1. Rb$_2$Hg$_7$ [P$\bar{3}$m1], at the r2SCAN equilibrium geometry: r2SCAN + SOC (ρ₀λ)_a, constant mean free path 28.4 ×10⁻¹⁶ Ω m², (ρ₀λ)_c, constant mean free path 27.1 ×10⁻¹⁶ Ω m², ρ$_{0λ}$ from the directionally averaged conductivity in the constant-mean-free-path approximation 28.0 ×10⁻¹⁶ Ω m²